{"compound": "tetragonal ScFe4Si2", "space_group": "P4_2/mnm", "system": "point defect Fe_Si^{0}, 28-atom supercell, elemental reference states", "method": "MACE-MPA-0 (machine-learned potential)", "E_f [eV]": 2.04}
{"compound": "tetragonal MgCd6ZnSe8", "space_group": "P-42m", "system": "point defect V_Cd^{0} (site 2 of 3), 32-atom supercell, elemental reference states", "method": "DFT (PBEsol)", "remark": "doubtful", "E_f [eV]": 3.40}
{"compound": "tetragonal KNaMg2P2", "space_group": "P4mm", "system": "point defect V_P^{0} (site 1 of 2), 24-atom supercell, elemental reference states", "method": "DFT (PBEsol)", "E_f [eV]": 3.24}
{"compound": "ScHf4N4", "space_group": "I4/m", "system": "neutral N vacancy, 36-atom cell, from the pure elements", "method": "hybrid DFT (HSE06)", "remark": "doubtful: it includes the strain energy of another functional's geometry", "E_f [eV]": 3.76}
{"compound": "monoclinic barium carbonate", "system": "point defect Cu_i^{0}, 40-atom supercell, elemental reference states", "method": "SCAN+rVV10", "remark": "doubtful: it includes the strain energy of another functional's geometry", "E_f [eV]": 4.13}
{"compound": "rhombohedral In7AlAs8", "space_group": "R3m", "system": "point defect In_i^{0}, 48-atom supercell, elemental reference states", "method": "DFT (r2SCAN)", "E_f [eV]": 2.73}
{"compound": "HfZrSnN", "space_group": "P-6m2", "system": "neutral Zr interstitial, 32-atom cell, from the pure elements", "method": "DFT (PBEsol)", "E_f [eV]": 5.86}
{"compound": "tetragonal Ni4AuGa3", "space_group": "P4/mmm", "system": "point defect Ni_Ga^{0} (site 2 of 3), 32-atom supercell, elemental reference states", "method": "r²SCAN+rVV10", "remark": "doubtful: it includes the strain energy of another functional's geometry", "E_f [eV]": 1.14}